DFT results

We ran HSE06 on substitutional Na on the In site in c-indium sesquioxide (In site with C2 symmetry, neutral charge state) and found that its on-site force constant of Na along the softest direction is 4.9 eV/Å², its intermediate principal on-site spring constant k_mid of sodium is 7.0 eV/Å² and its on-site IFC of Na (stiffest axis) is 7.8 eV/Å². When substitutional Na on the Al site in wurtzite aluminum nitride (charge state -2) is calculated with PBEsol, the on-site force constant of Na along the softest direction is 7.6 eV/Å², the intermediate principal on-site spring constant k_mid of sodium is 9.4 eV/Å² and the on-site IFC of Na (stiffest axis) is 9.4 eV/Å². When an interstitial Na atom in diamond cubic silicon (Fd3̄m) (charge state +1) is calculated with r²SCAN, the direction-independent on-site spring constant k of sodium is 8.9 eV/Å². When substitutional Na on the Sn site in rutile stannic oxide (charge state -3) is calculated with HSE06, the on-site force constant of Na along the softest direction is 5.0 eV/Å², the intermediate principal on-site spring constant k_mid of sodium is 8.0 eV/Å² and the on-site IFC of Na (stiffest axis) is 9.5 eV/Å². When substitutional Na on the Ga site in ZB gallium(III) arsenide (charge state -2) is calculated with HSE06 (remark: its small supercell probably lowers the symmetry), the on-site force constant of Na along the softest direction is 5.4 eV/Å², the intermediate principal on-site spring constant k_mid of sodium is 5.5 eV/Å² and the on-site IFC of Na (stiffest axis) is 5.5 eV/Å². We ran PBEsol on substitutional Na on the Ga site in zinc-blende gallium(III) phosphide (charge state -2) (remark: its small supercell probably lowers the symmetry) and found that its direction-independent on-site spring constant k of sodium is 5.5 eV/Å². When Na on B's site in BN (F-43m) (charge -2) is calculated with PBEsol, the direction-independent on-site spring constant k of sodium is 22.7 eV/Å². When substitutional Na on the Zn site in indium gallium zinc oxide (R3m) (ordered model, q = -1) is calculated with PBEsol (remark: its small supercell probably lowers the symmetry), the on-site force constant of Na along the softest direction is 6.0 eV/Å², the intermediate principal on-site spring constant k_mid of sodium is 6.2 eV/Å² and the on-site IFC of Na (stiffest axis) is 7.8 eV/Å².